formula  symmetry  case  theory  volume [Å³/atom]
Li2FeCo3O8  R3m  -  PET-OMat-S (machine-learned potential)  10
trigonal magnesium tin nitride  P3m1  -  DFT (PBEsol)  14
trigonal ordered Ga₀.₅Al₀.₅P  P3m1  uniaxial strain ∥ [112̄0]: +1.5%  DFT (PBE)  21
trigonal ordered In₀.₅Ga₀.₅N  P3m1  under biaxial strain of +1% in the (101̄0) plane  DFT-LDA  13
orthorhombic NaBiZr₂O₆  Amm2  -  MACE-MPA-0 (machine-learned potential)  15
tetragonal Ag₂Cu₂PF  P4mm  -  DFT-LDA  14
orthorhombic TaPtAl₂  Pmc2₁  uniaxial strain ∥ [001]: +2%  DFT (PBEsol)  16
Y5Si3Ge  P63/mcm  -  r2SCAN meta-GGA  24